Computed values

Calculations on PtHg4 (Im-3m, No. 229) with GGA-PBEsol yield a resistivity ρ at 300 K of 20.6 μΩ·cm.
Calculations on AgTcO3 (Pm-3m, No. 221) with r²SCAN yield a cell volume per atom of 11.5 A^3/atom.
Calculations on MgZn2-type YbCd2 with r²SCAN yield a total magnetic moment per atom of 0.00 Bohr magnetons per atom.
With r²SCAN, we obtain for RuPSe (P21/c, No. 14) a ΔH_f of -0.70 eV atom⁻¹.